Q: What does r2SCAN meta-GGA give for a sheet of Mg2SiSe6S (+0.75% biaxial strain in its plane) (remark: doubtful: the cells may differ in a second way, such as a distortion that only some of them made, so their differences needn't come from the stated change)?
A: The theoretical band-gap energy is 1.13 eV.